compound & symmetry & case & measured & theory & remark & result \\
\hline
the aqueous equilibrium [SbF4(H2O)]⁻ + F⁻ ⇌ [SbF5]²⁻ + H2O & - & - & - & PBE0-D3(BJ)/SMD//B3LYP-D4 with 12 explicit outer waters & the same calculation in ωB97M-V/SMD missed its lab check; the method's mean absolute error on like measurements is 2.2 log units & log10 of the stability constant at 25 °C -3.8 \\
O-site N dopant in amorphous InGaZnO (In/Ga/Zn = 4/1/1) & - & first shell of the O site before the defect is introduced: Zn at 2.02 Å, In at 2.16, 2.16 and 2.39 Å & - & r2SCAN & a learned potential made the glass; not checked against measurements, and a related check on crystals missed; one site in one model & trap level E_t − E_v (-1/+1) 0.59 eV \\
cleavage of the Ta(NH₂)–O bond in gas-phase TaO(NH₂) & - & - & - & ωB97M-V//ωB97X-D3(BJ) & not checked against measurements; spin-contaminated & bond dissociation energy (BDE) at 0 K 7.86 eV \\
the reaction Mo(CH2CHCH2)4(g) + 12 HCOOH(g) → Mo(s) + 24 CO(g) + 22 H2(g) & - & - & - & ωB97M(2) with measured sublimation enthalpies & the same calculation in ωB97M-V missed its lab check & ΔH_rxn(298 K) 16.93 eV \\
amorphous In-Ga-Zn oxide (In:Ga:Zn = 1:1:2) & - & Zn atom (neighbours O at 1.88, 1.91 and 2.00 Å; H at 1.80 Å; nearest metal In at 3.05 Å; 1.8 Å from the defect) at an O vacancy holding two H (charge +2; as one H on metal and a hydroxyl; the missing O was bonded to 1 In, 1 Ga and 2 Zn; nearest metals In at 2.0 Å, Zn at 2.2 Å, Zn at 2.4 Å, Ga at 2.6 Å and Zn at 3.5 Å) & - & r²SCAN ΔSCF & not checked against measurements; a learned potential made the glass; includes a lasting rearrangement of the glass; without the cell's charged background, about 0.2 eV higher per unit of positive charge & XPS chemical shift ΔE_b of the Zn 2p level relative to its mean in the defect-free film 0.50 eV \\
adsorbed CH₂OH on Rh(111) with preadsorbed CO at 9.9 per nm² & - & 1.01 nm² surface supercell & - & rev-vdW-DF2 & - & sum of net atomic Bader charges over the adsorbate 0.18 e; change in work function due to adsorption -0.39 eV; maximum harmonic vibrational wavenumber of the adsorbate 3420 1/cm \\
amorphous SiO₂ with a surface OH density of 4.1 nm⁻² & - & surface O atom (bonded to Si, and to S of the adsorbate; 2.3 Å below the adsorbate-free surface's top heavy atom) beside adsorbed atomic S, surface coverage 0.69 nm⁻² & - & r²SCAN ΔSCF on r²SCAN+rVV10 geometries & its lab check passed, but had no case like this; one small patch, and a learned potential made the glass; the surface is metastable, as it has a lower form; a bond of the surface opens & O 1s BE (vs. E_vac of the adsorbate-free surface, one-point calibration to experiment) 538.47 eV; O 1s core-level shift with respect to the substrate line 0.27 eV; O 1s BE shift from the substrate line (initial-state part only) 0.78 eV; final-state component of the O 1s CLS (referenced to the substrate line) -0.51 eV \\
reaction Me-amd* → CH3NC(CH3)NCH2* + H* on Al/Ir-terminated IrAl(110) & - & Me-amd: N,N'-dimethylacetamidinate & - & harmonic transition-state theory on RPBE//rev-vdW-DF2 & - & 200 °C forward rate constant, log10(k/s⁻¹) 5.4; 300 °C forward rate constant, log10(k/s⁻¹) 6.7; 400 °C forward rate constant, log10(k/s⁻¹) 7.6; log10 of the site-normalized backward rate constant in s⁻¹ at unit coverages, 300 °C 3.1 \\
gas-phase reaction Nb(OtBu)5 → Nb(OH)(OtBu)4 + Me2C=CH2 & - & - & - & PBE0-D3(BJ) & not checked against measurements & ΔrH(298 K) 65.0 kJ/mol; ΔrS(298 K, 1 bar) 196 J/(mol K) \\
amorphous-phase InGaZnO₄ & - & O atom (bonded to 2 In and 1 Ga; 2.95 Å from the defect) at an O vacancy holding two H (charge +2; as one H on metal and a hydroxyl; the missing O was bonded to 3 In and 1 Zn; nearest metals Zn at 1.7 Å, In at 2.2 Å, In at 2.3 Å, In at 2.5 Å and Zn at 3.0 Å) & - & LAK on r²SCAN geometries & such values missed their lab check; a learned potential made the glass & oxygen-17 quadrupolar coupling C_Q 3.82 MHz \\
m-hafnia & - & Ce_Hf & - & r2SCAN & - & net atomic charge of Ce from Bader analysis, defect charge state 0 2.41 e; net atomic charge of Ce from Bader analysis, defect charge state -1 2.11 e \\
In/Nb co-substituted Pca2₁ ZrO₂ (In on 12.5% of cation sites, Nb on 12.5% of cation sites) & - & unstressed, disorder represented by a single Zr₂₄In₄Nb₄O₆₄ quasirandom cell & - & r²SCAN+rVV10 & - & mean net Bader charge of In 2.03 e; mean net Bader charge of Zr 2.69 e; mean net Bader charge of Nb 2.88 e; mean net Bader charge of O -1.31 e \\
gaseous SrS & - & name: strontium monosulfide & - & CCSD(T)//ωB97X-D3(BJ) & not checked against measurements & vertical ionization energy 6.63 eV; ionization energy (adiabatic) 6.38 eV; EA (vertical) 1.10 eV; adiabatic electron affinity (AEA) 1.21 eV; negative-ion vertical detachment energy 1.21 eV \\
one N-for-Si substitution 3.1 Å deep in PtSi(011) with Si termination & - & b < a < c setting, N relaxes off-site & - & r²SCAN+rVV10 on rescaled rev-vdW-DF2 geometries & the same calculation in rev-vdW-DF2 missed its lab check on pure metals; a host atom moved far off its site; metastable, as the impurity lies lower away from the site & E_subst for N replacing Si, with μ(N) = E(NH₃, gas) − (3/2)E(H₂, gas) and μ(Si) = E(solid Si) per atom 3.49 eV \\
diamond cubic Si & Fd-3m & C on Si's site next to Zn on Si's site, net spin 1 μB at charge -1 and 0 μB at charge -2 & - & HISS + one-dimensional multiphonon theory with HSE06 coupling & such values missed their lab check badly, and real capture can be far faster & σ_n(T = 300 K) for direct multiphonon capture of an electron at a defect of charge -1 7.9e-19 cm² \\
amorphous oxide with a metal composition of In:Ga:Zn = 2:1:2 & - & O atom (bonded to 4 In; 3.81 Å from the defect) at an O vacancy (charge 0; the missing O was bonded to 1 In, 1 Ga and 1 Zn; nearest metals Zn at 1.7 Å, In at 1.8 Å, Ga at 2.4 Å, Zn at 2.9 Å and In at 3.2 Å) & - & r2SCAN & not checked against measurements; a learned potential made the glass; with the core hole its sign may differ & O 1s binding energy shift without final-state effects, relative to the O average in the defect-free film -0.23 eV; ΔE_B(O 1s, initial state) with respect to the same site in the defect-free cell 0.00 eV \\
β-Ga2O3 & C2/m & Ge on Ga's site next to interstitial O, in its lowest form at each charge & - & HSE06 & the pair may not be bound; its two charges lie on unlike sites or axes; not checked against measurements & trap level E_t − E_v (+1/+2) 1.19 eV; pressure coefficient of the energy separation from the VBM up to the (+2/+1) level -12 meV/GPa; pressure coefficient of the depth of the (+2/+1) charge transition level below the conduction band edge 58 meV/GPa \\
In-Ga-O in the amorphous phase (In:Ga at. ratio 1:1) & - & Ga atom (bonded to 4 O at 1.82 to 1.89 Å) (the lower in coupling of 2 such), defect-free, melt-quenched sample 1 & - & LAK on r²SCAN geometries & such values missed their lab check; a learned potential made the glass & ⁷¹Ga quadrupolar coupling constant C_Q -13.7 MHz \\
amorphous oxide with a metal composition of In:Ga:Zn = 1:1:4 & - & Zn atom (bonded to 3 O; to 4 O without the defect; 2.32 Å from the defect) at an O vacancy holding two H (charge +2; as one H on metal and a hydroxyl; the missing O was bonded to 4 Zn; nearest metals Zn at 2.0 Å, Zn at 2.3 Å, Zn at 2.3 Å, Zn at 2.3 Å and Zn at 3.5 Å) & - & r2SCAN & not checked against measurements; a learned potential made the glass; without the cell's charged background, about 0.2 eV higher per unit of positive charge; with the core hole its sign may differ & Zn 1s binding energy shift without final-state effects, relative to the Zn average in the defect-free film 0.67 eV; ΔE_B(Zn 1s, initial state) with respect to the same site in the defect-free cell 0.95 eV \\
homonuclear pair of neutral gold atoms in isolation & - & collision treated classically, repulsive wall only, lowest state found, as a function of relative translational energy & - & scalar-relativistic LDA & not checked against measurements & momentum-transport cross section for collisions at 100 eV 5.88 Å²; momentum-transport cross section for collisions at 300 eV 3.94 Å²; momentum-transport cross section for collisions at 1000 eV 2.33 Å²; momentum-transport cross section for collisions at 3000 eV 1.36 Å² \\
bixbyite indium(III) oxide & - & (Zn_In–Hᵢ) defect complex, charge 0, on the In site with 6 O at 2.13 to 2.23 Å, atom: In with 6 O at 2.12 to 2.50 Å, 3.4 Å from the defect & - & r²SCAN ΔSCF & such values missed their lab check, which had only other elements & In 3d XPS chemical shift vs. the equivalent site in the defect-free crystal 0.24 eV; In 3d BE shift referenced to the mean over In sites in the pristine host 0.25 eV; initial-state In 3d binding-energy shift with respect to the corresponding site in the pristine crystal 0.23 eV; final-state term of the In 3d CLS (referenced to the equivalent site in the defect-free bulk) 0.01 eV \\
[SbCl₂(OH)₃]²⁻(aq) & - & roughly square pyramidal, singlet & - & ωB97M-V/SMD//B3LYP-D4 with no outer waters & - & minimum Sb–Cl Wiberg bond order 0.15; maximum Sb–Cl Wiberg bond index 0.19; lowest Sb–OH WBI 0.62; maximum Sb–OH Wiberg bond index 0.65 \\
alpha-aluminum oxide & - & Crᵢ & - & HSE06 & a lower state may be missing; the guest may have taken a host atom's site; less sure for a partly filled d or f shell; the host's gap may be too narrow; this method missed its lab check & trap level E_t − E_v (+2/+3) 3.74 eV; trap depth E_c − E_t (+2/+3) 4.37 eV \\
TiO₂ (rutile phase, 8-f.u. supercell, 1 Ti replaced with Ge) & - & monodomain epitaxial (001) film, misfit strain -2%, C2/m symmetry, a ≤ b in the ideal rutile setting, at 0 K and constant strain & - & PBEsol & the same calculation in r2SCAN+rVV10 missed its lab check; undoped rutile TiO2 comes out much too soft & ΔD/(ε_0 ΔE) normal to the film between E = ±1 MV/cm 149; induced OOP polarization at a bias field of 1 MV/cm 13.11 μC/cm²; energy-storage density W at 1 MV/cm normal to the film 6.26 J/cm³ \\
(101̄0) surface of fluorinated wurtzite-type ZnO, 11.9 F atoms/nm² & - & ligand transfer F* + Hhfac → hfac* + HF, which hands hfac to a top Zn atom (originally bonded to 4 F and 1 O), surface unit cell of 1.34 nm² & - & r²SCAN+rVV10 & the surface is metastable, as it has a lower form & length of the newly formed O-Zn bond in the product 2.08 Å \\
(111)-stacked superlattice of perovskite-structured SrTiO₃ and CaTiO₃ & - & 1:3 cation layers per repeat, no external stress & - & HSE06 on r²SCAN+rVV10 geometries & not checked against measurements & formation energy relative to 0.25 perovskite SrTiO₃ + 0.75 perovskite CaTiO₃ 51.9 meV per formula unit \\
dinickel silicide (Ni₂Si) & No. 62 & (100) surface, outer planes as cut: Ni/Ni/Ni/Si at depths of 0.0/0.4/1.1/1.3 Å, axes: 5.0 × 3.7 × 7.0 Å & Ni2Si (Pnma): work function 4.79 eV (polycrystal) & rev-vdW-DF2 & not checked against measurements & workfunction 4.84 eV \\
Zn-Hf co-doped wurtzite GaN with 4.17% Zn and 4.17% Hf on the cation sites & - & unstressed, disorder represented by a single Ga₄₄Zn₂Hf₂N₄₈ quasirandom cell & - & r²SCAN+rVV10 & - & mean net Bader charge of Ga 1.67 e; mean net Bader charge of Zn 1.11 e; mean net Bader charge of Hf 2.34 e; mean net Bader charge of N -1.67 e \\
(0001) surface of β-Si₃N₄ terminated by NH₂ (6.0 nm⁻²) and NH (6.0 nm⁻²) & - & etch step (*N)2(*NH)SiF + PF5(g) → (*N)2SiF2···*NH(PF4) (PF5 adding across the Si-N back bond (to *NH)), 1.50 nm² supercell & - & RPBE//r²SCAN+rVV10 & not checked against measurements; other bonds change too & energy of the product state with respect to the non-interacting reactants 4.46 eV \\
Ag at the coincidence interface of Cu(111) with Al-terminated α-Al2O3(0001) & - & most stable site, one solute atom per 0.72 nm², matched at 13:4 surface cells, rotated by 13.9°, Al2O3 strained by -4.2% and -4.2% & - & r2SCAN & an idealized interface, with no sites tried inside the Al2O3 & closest Ag-Cu separation at the solute atom 2.62 Å; closest Ag-O separation at the solute atom 3.27 Å; closest Ag-Al separation at the solute atom 3.41 Å; q_Bader of the Ag solute 0.00 e; Voronoi cell volume of the Ag solute 15.7 Å³ \\
N at the Σ5 (210)[001] symmetric tilt grain boundary of Cu (fcc) & - & interstitial occupancy, solute areal density of 3.5×10¹⁴ cm⁻² & - & PBEsol + Landauer transport & the same calculation in r2SCAN missed its lab check on pure metals' clean boundaries; the solute changed the boundary's structure & solute contribution to the specific grain boundary resistance 0.529 fΩ m²; specific resistance (resistance × area) 0.669 fΩ m²; mean electron reflectance 43.7 %; G/A (Landauer) 0.6531 ×10¹⁵ S/m² \\
bilayer WSi₂N₄ in the parallel AbBcBbA BcCaCcB configuration & - & site order bottom to top, uppercase = anion, symmetric double-gate doping, T_el = 300 K, fixed ions & - & rev-vdW-DF2 with spin-orbit coupling & not checked against measurements; rough if the carriers fill a light pocket & Fermi level relative to the valence band maximum at a hole density of 3×10¹³ cm⁻² -55 meV; Fermi level relative to the valence band maximum at a hole density of 1×10¹³ cm⁻² -5 meV; Fermi level relative to the valence band maximum at a hole density of 0.3×10¹³ cm⁻² 34 meV; Fermi level relative to the conduction band minimum at an electron density of 0.3×10¹³ cm⁻² -14 meV; Fermi level relative to the conduction band minimum at an electron density of 1×10¹³ cm⁻² 22 meV; Fermi level relative to the conduction band minimum at an electron density of 3×10¹³ cm⁻² 63 meV \\